{"compound": "tetragonal Hg₂MgS₂Se", "space_group": "I-4m2", "method": "PBEsol", "formation energy [eV/atom]": -0.58}
{"compound": "orthorhombic WMo₂ReS₈", "space_group": "Pmm2", "method": "PBE", "remark": "doubtful: it includes the strain energy of another functional's geometry", "formation energy [eV/atom]": -0.72}
{"compound": "hexagonal Co₆ZrPtGe₅", "space_group": "P-6m2", "method": "r2SCAN", "remark": "doubtful: it includes the strain energy of another functional's geometry", "formation energy [eV/atom]": -0.11}
{"compound": "monoclinic InGa₂P₃", "space_group": "Cc", "method": "PET-OMAD-S (machine-learned potential)", "formation energy [eV/atom]": -0.33}